DFT results

compound & space group & system & functional & remark & result \\
\hline
YScInN$_{3}$ & P4/nmm, No. 129 & neutral V$_\text{Y}$ defect, 48-atom cell, from the pure elements & vdW-DF3-opt1 & doubtful: it includes the strain energy of another functional's geometry & formation energy 9.07 eV \\
A15 Nb$_{3}$Pt & Pm$\bar{3}$n, No. 223 & Ta$_\text{Pt}$ defect, 1 in 8 & GGA-PBEsol & - & DOS within ~0.4 eV of E$_{F}$ 0.994 states/eV per atom \\